Calculated properties

The reaction AsH2C(CH3)3(g) → AsHC(CH3)3* + H* (dissociative adsorption; AsHC(CH3)3 goes to the Ga atom and H to the As atom) at two top atoms that face each other across a trough (bare Ga and bare As) on clean (110) surface of GaAs (lateral cell area of 1.35 nm²) was studied in transition-state theory on ωB97M-V//r²SCAN+rVV10 (remark: r2SCAN+rVV10 missed its lab check on barriers), where its log10[k(400 °C)/s⁻¹], starting from the adsorbed state equals 6.6, its log10[k(550 °C)/s⁻¹], starting from the adsorbed state equals 7.7 and its log10[k(700 °C)/s⁻¹], starting from the adsorbed state equals 8.5.

Within r2SCAN meta-GGA, an O atom (bonded to 2 Ga and 1 Zn; to 2 Ga and 2 Zn without the defect; 2.68 Å from the defect) at an O vacancy holding one H (charge +1; as H on metal; the missing O was bonded to 1 Ga and 2 Zn; nearest metals Zn at 1.7 Å, Zn at 1.8 Å, Ga at 2.9 Å, Zn at 3.0 Å and Zn at 3.5 Å) in amorphous Ga-Zn oxide (Ga:Zn = 1:5) (remark: such values missed their lab check; a learned potential made the glass) is found to have a ¹⁷O QCC (C_Q) of 4.47 MHz and a quadrupolar asymmetry parameter ηQ of 0.68.

Within r²SCAN+rVV10, the reaction Ge-Se + NH3 → Ge-NH2 + H-Se of one molecule with one Ge-Se bond in GeSe in non-crystalline form (TS structure for a 2.4 Å scissile bond chosen as representative, where the attacked germanium has 4 Se ligands and the leaving selenium binds 2 Ge at 98° to the bond) (remark: a learned potential made the glass; a higher saddle may lie on the way) is found to have an imaginary-mode wavenumber with the rest of the host held rigid of 477 cm^-1, a distance of the departing selenium atom from the attacked germanium atom of 3.52 Å, a Ge(attacked)–N(molecule) distance of 1.88 Å, a separation between the incoming molecule's N and the transferred H of 1.83 Å and a Se(leaving)–H(transferred) distance of 1.50 Å.

An O atom (bonded to 4 Zn; 3.36 Å from the defect) at an O vacancy (charge +2; the missing O was bonded to 1 In and 3 Zn; nearest metals Zn at 2.4 Å, Zn at 2.5 Å, Zn at 2.7 Å, Zn at 3.1 Å and In at 3.1 Å) in amorphous oxide of In and Zn in the atomic ratio 1:5 was studied in r2SCAN meta-GGA (remark: such values missed their lab check; a learned potential made the glass; includes a lasting rearrangement of the glass; the sign means little, as η is near 1), where its ¹⁷O QCC (C_Q) equals -2.58 MHz and its quadrupolar asymmetry parameter ηQ equals 0.94.

Within PW6B95-D3(BJ)//ωB97X-D3(BJ), an intermediate of the gas-phase ligand exchange Sc(Me-amd)Cp2 + Si2H6 → ScHCp2 + CH3NC(CH3)N(CH3)SiH2SiH3 (singlet, with both the old and the new bonds; Me-amd: N,N'-dimethylacetamidinate) (remark: not checked against measurements) is found to have a H_rel (298 K, separated reactants as zero) of 32.5 kJ/mol.

Within TASK, a Ga vacancy near the HfO2/GaN(0001) interface (3.5 Å deep in GaN from interface 1, the Ga-polar (0001) face of GaN in contact with HfO2, 4-fold N coordinated) (remark: one site in one model; the defect moves or rebonds away from this site; includes a wider rearrangement of the stack; not converged with the cell's size; an unsure charge correction; the same calculation in HSE06 missed its lab check) is found to have a spacing of the (q/q−1) and (q+1/q) charge transition levels, U_eff = ε(q/q−1) − ε(q+1/q), at q = +3 of 1.02 eV.

Within RPBE//rev-vdW-DF2, the fragmentation of surface-bound Al(CH3CH(CH2)CH3)F into AlF and CH3CH(CH2)CH3 adsorbates on the aluminum-terminated (100) facet of NiAl (remark: the saddle has no imaginary mode on a rigid slab; the barrier may be too low, as DFT didn't follow the whole path) is found to have an Ea from the adsorbed reactant of 0.57 eV.

Within r2SCAN meta-GGA, cubic InAs (F-43m, no. 216) ((111) equi-biaxial tensile straining with free Poisson relaxation perpendicular to the plane) is found to have a mean in-plane true stress σ∥ (biaxial ε = 12%) of 8.87 GPa, a mean in-plane true stress σ∥ (biaxial ε = 14%) of 9.42 GPa, a mean in-plane true stress σ∥ (biaxial ε = 16%) of 9.78 GPa, a mean in-plane true stress σ∥ (biaxial ε = 18%) of 10.0 GPa, a mean in-plane true stress σ∥ (biaxial ε = 20%) of 10.1 GPa and a mean in-plane true stress σ∥ (biaxial ε = 22%) of 10.0 GPa.

Within r2SCAN meta-GGA, an O vacancy near the interface of nitrided SiO2 on 4H-SiC(11-20) (3.4 Å into the amorphous SiO2 from interface 1, at a site bonded to 2 Si, Fermi level at the VBM of 4H-SiC, against O2 molecules) (remark: one site in one model; not checked against measurements) is found to have a formation energy (q = +2) of 7.38 eV, a formation energy (q = +1) of 7.05 eV and a formation energy (q = 0) of 5.82 eV.

the reaction HfF4* + SiCl3* → HfF3* + SiCl3F* on Si-terminated HfSi(210) (axes b < c < a) was studied in harmonic transition-state theory on r²SCAN+rVV10//rev-vdW-DF2 (remark: the same calculation in rev-vdW-DF2 missed its lab check on barriers; further bonds break past the saddle), where its base-10 logarithm of the per-site forward rate constant in s⁻¹ at 200 °C and unit coverages equals -9.5, its base-10 logarithm of the per-site forward rate constant in s⁻¹ at 300 °C and unit coverages equals -5.3, its base-10 logarithm of the per-site forward rate constant in s⁻¹ at 400 °C and unit coverages equals -2.4 and its log10(k_rev/s⁻¹) at 300 °C, per site at unit coverages equals 13.1.

Within r²SCAN+rVV10, the reaction N2H4(g) → NH2* + NH2* (dissociative adsorption; NH2 goes to the N atom and NH2 to the In atom) at two bonded surface atoms (bare In and bare N) on clean InN(10-10) (1.61 nm² cell) is found to have a ZPE correction to the activation barrier, relative to the adsorbed state of -0.20 eV, a change in the transition-state energy on including ZPE, versus separated reactants of -0.13 eV, a ZPE correction to the adsorption energy of the unreacted adsorbed state of 0.06 eV and a ΔE_ZPE of the product state, referenced to the separated reactants of 0.00 eV.

Within optB88-vdW//rev-vdW-DF2, (CH3)3CNH2 adsorbed on Ir(111) precovered with 1.9 (MeCp) per nm² (1.61 nm² cell) (remark: the same calculation in rev-vdW-DF2 missed its lab check on clean surfaces) is found to have an adsorption energy (negative values indicate binding) of -1.42 eV.

Within RPBE on r²SCAN geometries, Be diffusion by exchange with a vacancy in tetragonal WSi2 (I4/mmm, no. 139) (occupying the Si lattice site, associated with a missing Si atom) (remark: not checked against measurements; may not be converged with the cell's size) is found to have a solute–vacancy binding energy (positive = attractive) of -0.34 eV.

A Hg substitutional on Hf in baddeleyite-type HfO2 (charge -3, spin 1/2, about C1 symmetry, nucleus: O with 3 Hf at 2.09 to 2.14 Å, 2.59 Å from the atom with the most spin) was studied in HSE06 hybrid DFT (remark: this charge is never the stable one), where its isotropic part of the ¹⁷O hyperfine tensor equals -47.0 MHz, its anisotropic ¹⁷O hyperfine coupling constant b (A∥ = a + 2b) equals -5.63 MHz, its ¹⁷O NQCC equals 1.80 MHz, its electric field gradient asymmetry parameter equals 0.45, its net unpaired spin inside the atomic Voronoi polyhedron equals 0.052 electrons and its site-projected net spin of s character (PAW sphere) equals 0.005 electrons.

An In atom (bonded to 5 O; 3.46 Å from the defect) at an O vacancy with one H 2.1 Å away (charge -1; as H on metal; the missing O was bonded to 3 In; the metals nearest to the vacant site are In at 1.6 Å, In at 1.8 Å, In at 2.1 Å, In at 3.6 Å and In at 3.8 Å) in am-In2O3 was studied in LAK on r²SCAN geometries (remark: such values missed their lab check, which had only other elements; a learned potential made the glass; it may ionize in a larger cell; metals trap two of the electrons, and in HSE06 such forms are almost never as stable as charge +1), where its ¹¹⁵In quadrupole coupling C_Q (eQV_zz/h) equals 123 MHz.

An ordered monolayer of the phosphonic acid C10H6F17O3P (R-PO(OH)2 → RPO3H* + ½ H2, R = 1H,1H,2H,2H-perfluorodecyl) on clean Pt(111) (grafting density 3 molecules/nm², 1 per simulation cell) was studied in optB88-vdW on rev-vdW-DF2 geometries (remark: this kind of calculation missed its lab check; such changes were mostly too negative; noisy by about 0.05 eV), where its ΔΦ equals -0.10 eV.

lanthanum interstitial in amorphous Ru46W28N26 (optimized from starting points in the largest free-volume pockets, avg. over sites) was studied in r2SCAN meta-GGA (remark: this method missed its lab check; a learned potential made the glass; a lower path may be missing; single hops understate the barrier to diffusion), where its single-hop diffusion barrier, easiest hop equals 3.29 eV.

N in fcc Ag at the Σ = 11 symmetric tilt boundary, GB plane (113), rotation axis [1-10] (one solute per 0.70 nm² of boundary area) was studied in DFT (PBEsol) (remark: only its sign in r2SCAN was checked against measurements), where its ΔW_sep per solute atom (Rice-Wang), solute at the most stable site of either fracture surface, negative for embrittlement equals -0.23 eV.

Within ωB97M-V//r²SCAN+rVV10, ZrCl4 on the fully Ge–Cl terminated Ge(111) surface (adsorbed as the whole molecule, 0.80 per square nanometre) (remark: not checked against measurements) is found to have an E_ads (negative for stable adsorption) of -0.37 eV.

Within DFT (PBEsol), polar orthorhombic (Pca21) HfO2 with C on 3.12% of the anion sites and compensating vacancies on 3.12% of the O sites (stress-free, Hf32C2O60 cell, single domain, axis 1 the long one and 3 along the polarization as counted from fluorite) (remark: not checked against measurements) is found to have a piezoelectric stress constant e33 of -1.25 C m⁻², a piezoelectric stress constant e31 of -1.28 C m⁻², a piezoelectric stress constant e32 of -1.15 C m⁻², a piezoelectric stress constant e15 of -0.01 C m⁻² and a piezoelectric stress constant e24 of 0.72 C m⁻².

An O atom (neighbours Zn at 2.07 Å (which has 4 O), Zn at 2.07 Å (4 O), In at 2.09 Å (4 O), In at 2.21 Å (5 O); 2.73 Å from the defect) at an O vacancy (charge +2; the missing O was bonded to 2 In, 1 Ga and 1 Zn; nearest metals Zn at 1.9 Å, Ga at 2.0 Å, In at 2.3 Å, In at 3.1 Å and In at 3.6 Å) in a-InGaZnO4 (low density, 5.24 g/cc) (spectrum broadened by 1 eV, photon energies calibrated using the experimental ZnO peak) was studied in r²SCAN with half a core hole (remark: such values missed their lab check; a learned potential made the glass; includes a lasting rearrangement of the glass), where its leading-edge position of the O K-edge XAS at σ_abs = 0.25 Mb equals 531.12 eV, its E_centroid (O K-edge XAS, 528–548 eV) equals 538.77 eV, its 1st peak energy in O K-XANES (of 4 peaks) equals 533.8 eV, its energy of the 2nd of 4 peaks in the O K-edge XANES equals 536.7 eV, its photon energy at the 3rd of 4 O K-edge absorption maxima equals 542.3 eV and its oxygen K-edge absorption peak energy (4th of 4 peaks) equals 545.8 eV.

Within HSE06 ΔSCF, an O atom (bonded to 1 Si at 1.64 Å and 1 Hf at 2.07 Å with an angle of 136°; 4.1 Å from the defect's centre; 0.9 Å into the amorphous HfO2 from the interface) at a Si dangling bond (backed by two Si and one O) with added OH (charge 0; 0.4 Å into the amorphous HfO2 from the interface) in a stack of HfO2/Si(001) interface (remark: atoms' shifts narrowly missed their lab check; one small model of the interface) is found to have an O 1s BE shift vs. the same atom without the defect of -0.40 eV.

Within HSE06 hybrid DFT, Sc replacing Hf near the interface of an amorphous HfO2 layer on amorphous InGaZn4O7 (0.7 Å from interface 1 in a-HfO2, coordinated by 5 O) (remark: one site in one model; involves a charge at which the stack's own anions bond to each other; this method missed its lab check) is found to have a spacing of the (q/q−1) and (q+1/q) charge transition levels, U_eff = ε(q/q−1) − ε(q+1/q), at q = 0 of -0.17 eV.

an N-vacancy defect near the interface of pseudomorphically strained Al0.5Ga0.5N on GaN(0001) (6.1 Å deep in Al0.5Ga0.5N, from interface 1 (Ga-polar (0001) GaN against Al0.5Ga0.5N), coordinated by 2 Al and 2 Ga) was studied in TASK (remark: one site in one model; shallow levels aren't counted), where its q(EF = E_VBM), GaN equals 1 e and its favored charge state under n-type-limit conditions, EF = EC of GaN equals 0.00 e.